| formula | symmetry | system | method | remark | result |
|---|---|---|---|---|---|
| the (32-51) twin boundary in hcp Hf | - | - | PBEsol + SOC + Landauer transport | the same calculation in r2SCAN missed its lab check | areal resistance 2.03 fΩ m²; mean reflection coefficient for electrons 50.8 %; Landauer conductance per unit area 0.2500 ×10¹⁵ S/m² |
| W_2 on α-cristobalite SiO2(101) with 4.9 F/nm² | - | without surface reaction | r²SCAN+rVV10 | this method missed its lab check; rests on an intact structure that is metastable against reacting with the surface; the flat form isn't level | energy of the heaped or upright form less the flat-lying form 0.75 eV |
| HfO2:Zr (space group P42/nmc, 25 at.% Zr on a cation basis, dopants successively filling neighboring cation planes ⊥ the polar phase's a axis) | - | supercell of Hf24Zr8O64, σij = 0 for all components | HSE06 on r²SCAN+rVV10 geometries | - | theoretical band-gap energy (counting any defect levels) 6.07 eV |
| Ni substituting for one Si atom in the top layer of the Co/Si-terminated CoSi(100) surface | - | - | RPBE on rescaled rev-vdW-DF2 geometries | the same calculation in rev-vdW-DF2 missed its lab check on pure metals; the clean slab may be magnetic; magnetic, but relaxed without spin | Ni-for-Si replacement energy (reference states: ferromagnetic solid for Ni, elemental solid for Si) 1.61 eV |
| a-Al2O3 with an OH site density of 7.2 sites/nm² | - | reaction O-H* + HfCp2Me2 → O-Hf(C5H5)2Me* + CH4 (HfCp2Me2 = bis(cyclopentadienyl)dimethylhafnium), supercell area of 1.11 nm² | rev-vdW-DF2//r²SCAN+rVV10 | r2SCAN+rVV10 missed its lab check on barriers; one patch of a glass that a learned potential made; the slab has a lower form | transition-state level, with the zero of energy at the separated reactants -0.60 eV |
| wurtzite GaN | - | N antisite on the Ga site, charge +3, spin 1/2, about Cs symmetry, nucleus: N with 3 Ga at 1.92 to 1.95 Å, with the most spin | r²SCAN on HSE06 geometries | - | ¹⁴N NQCC 4.25 MHz; spin density integrated over the atom's Voronoi cell 0.833 electrons |
| SiHCl3* dissociation into SiCl3* and H* on the Si-terminated (112) surface of tetragonal MoSi2 with 16.9 preadsorbed F atoms per nm² | - | A = 1.24 nm² | RPBE//rev-vdW-DF2 | the surface itself rearranges; the layer rearranges into a higher form than its reference, and a lower one may exist; may include a further rebuilding of the surface; further bonds break past the saddle | Ea,rev (from separately adsorbed products) 2.40 eV; apparent activation energy relative to the gas-phase reactant 4.36 eV; difference in gas-referenced transition-state energy between the covered and clean surfaces (covered − clean) 3.46 eV |
| InGaZnO4 (amorphous) | - | O atom (bonded to 2 In and 1 Ga; to 2 In, 1 Ga and 1 Zn without the defect; 2.83 Å from the defect) at an O vacancy (charge 0; the missing O was bonded to 1 In, 1 Ga and 2 Zn; nearest metals In at 1.7 Å, Ga at 1.7 Å, Zn at 2.4 Å, Zn at 2.8 Å and In at 3.6 Å) | HSE06 on r²SCAN geometries | such values missed their lab check; a learned potential made the glass; the sign means little, as η is near 1 | C_Q(¹⁷O) 3.84 MHz |
| first transition state in the aqueous cleavage of the Si-N bond of Si(NH2)2(OH)-NHSiH3 (a cluster model of silicon nitride) by water (helped by NH4⁺) | - | 3 further explicit waters, etchant at 1 mol/L, associative path; at this point: Si-O forms and H transfer | ωB97M-V/SMD//B3LYP-D4 | - | Wiberg bond order (WBO) of the silicon–nitrogen bond to the leaving group 0.79; net atomic charge of the silicon centre from intrinsic atomic orbitals 1.78 e; leaving-nitrogen IAO charge -1.20 e; Si-O Wiberg bond order (forming bond) 0.16 |
| reaction Ru(C2H5)Cp(CO)2* → Ru(C2H5)(CO)2* + (Cp)* on Ru(0001) | - | - | r²SCAN+rVV10//rev-vdW-DF2 | the same calculation in rev-vdW-DF2 missed its lab check; DFT didn't follow the whole path | activation energy from the adsorbed reactant 0.60 eV; apparent activation energy relative to the gas-phase reactant -2.71 eV |
| Al substituted for Ti at the (011) twin boundary in TiSi2 (C54 structure) | - | 0.88 solutes/nm², a < b < c setting | LAK + Landauer transport | the same calculation in r2SCAN missed its lab check on pure metals' clean boundaries; may not be converged | solute-induced increase in specific grain boundary resistance 0.235 fΩ m²; areal resistance 1.05 fΩ m²; mean reflection coefficient for electrons 39.2 %; Landauer conductance per unit area 0.3739 ×10¹⁵ S/m² |
| rutile GeO2 | - | Y on the Ge site, most stable geometry for each charge state | HSEsol | the supercell may bias an open shell's anisotropy; not checked against measurements | lowest principal value of the defect elastic dipole, q = +1, Fermi energy at the valence-band maximum (expansion positive) 24.6 eV; second-largest principal value of the elastic dipole tensor Pij at q = +1 with the Fermi level at the valence band edge (positive sign for expansion) 26.0 eV; largest eigenvalue of the defect force-dipole tensor at charge +1, with the Fermi level at the valence band edge (positive when the defect expands the lattice) 37.1 eV |
| clean RuAl(110) surface | - | I atom (bonded to Si; one of 2 alike) of intact adsorbed SiI4, areal coverage of 1.00 per square nanometer | r²SCAN on r²SCAN+rVV10 geometries | at best metastable, as a reacted form is lower | initial-state Bader charge of I (no core hole) -0.48 e |
| beta-Si3N4 | - | H–P complex (H_i–P_Si), spin magnetic moments of 1 and 0 μB in charge states -1 and -2, respectively | DD-r²SCAN | it has rearranged away from the named sites; one charge is never the lowest (negative U) | double acceptor level (2-/-) above Ev 4.76 eV; double acceptor level (2-/-) below Ec 2.19 eV |
| gas-phase ion-pair formation e⁻ + Si(CH2Ph)(OMe)3 → Si(OMe)3⁺ + CH2Ph⁻ + e⁻ | - | - | PBE0-D3(BJ)//ωB97X-D3(BJ) | not checked against measurements | minimum energy thermochemically required for the reaction at 0 K 8.82 eV |
| gaseous GaCl3(NHMe2)⁻ | - | doublet, anion of: trichloro(dimethylamine)gallium | ωB97X-D3(BJ) | - | maximum bond angle θ(Cl-Ga-N) 93 degrees |
| amorphous oxide with a metal composition of In:Ga:Zn = 1:3:6 | - | O atom (bonded to 2 Ga and 1 Zn; 2.03 Å from the defect) at an O vacancy (charge +2; the missing O was bonded to 1 Ga and 2 Zn; nearest metals Ga at 1.8 Å, Zn at 2.6 Å, Zn at 3.0 Å, Zn at 3.3 Å and Zn at 3.5 Å) | r2SCAN | not checked against measurements; a learned potential made the glass; includes a lasting rearrangement of the glass; without the cell's charged background, about 0.2 eV higher per unit of positive charge; with the core hole its sign may differ | initial-state O 1s core-level binding energy shift relative to the O average in the defect-free film 0.31 eV; initial-state chemical shift of the O 1s XPS binding energy from the same atom's defect-free value 0.55 eV |
| P at the Σ3 (111)[1-10] symmetric tilt grain boundary in fcc Ir | - | one solute atom per 0.77 nm² | r2SCAN | this method missed its lab check | ΔE_seg for the most stable segregation site, bulk Ir substitutional reference (negative = attractive) -0.18 eV |
| amorphous oxide with a metal composition of In:Ga:Zn = 1:1:2 | - | H atom (of a hydroxyl; nearest O at 0.970 and 2.63 Å; its O has Zn at 2.01 Å (which has 4 O), Zn at 2.08 Å (5 O), In at 2.36 Å (6 O)) at interstitial H (charge +1; as a hydroxyl; nearest metals Zn at 2.4 Å, Zn at 2.6 Å, Zn at 2.9 Å, In at 2.9 Å and In at 3.4 Å) | r2SCAN | such values missed their lab check, which had only other elements; a learned potential made the glass | ²H quadrupole coupling constant C_Q 0.292 MHz; electric field gradient asymmetry parameter 0.02 |
| dissociative (e,2e) reaction of gas-phase BiF leading to F⁺ and atomic Bi | - | - | CCSD(T)//ωB97X-D3(BJ) | not checked against measurements | minimum energy thermochemically required for the reaction at 0 K 21.18 eV |
| gaseous Co(CO)2⁻ | - | anion of: dicarbonylcobalt | ωB97M-V//ωB97X-D3(BJ) | a ground state's spin is unsure; spin-contaminated | spin multiplicity of the lowest electronic state 1 |
| reaction SiIOH* → OH* + SiI* on Ru/Si-terminated CsCl-type RuSi(110) | - | - | harmonic transition-state theory on r²SCAN+rVV10//rev-vdW-DF2 | the same calculation in rev-vdW-DF2 missed its lab check on barriers; the saddle has no imaginary mode on a rigid slab | log₁₀ of the forward rate constant kf (s⁻¹) at 200 °C 1.7; log₁₀ of the forward rate constant kf (s⁻¹) at 300 °C 3.5; log₁₀ of the forward rate constant kf (s⁻¹) at 400 °C 4.7; log10 kb (s⁻¹ per site, unit coverages) at 300 °C 10.3 |
| 4H-SiC | - | Sc on the Si site, 4H, Si(k) site, q = -1 | PBEsol (partly with r²SCAN force constants) + T-matrix | not checked against measurements; the defect's scattering is probably a little low; a weak resonance can come from the cell's size; from a small supercell, whose images affect the defect strongly | ν_res for phonon scattering 5.3 THz |
| bixbyite In2O3 | Ia-3 | interstitial Cu, charge +1, no free-carrier scattering | r²SCAN + T-matrix and Boltzmann transport | this method missed its lab check on dopants that give free carriers; the defect's scattering is probably a little low; rough, as an atom is too loosely held to be harmonic | n_defect for a 10% reduction in κL at 300 K 5.5e+18 per cm³; n_defect for a 50% reduction in κL at 300 K 1.4e+20 per cm³ |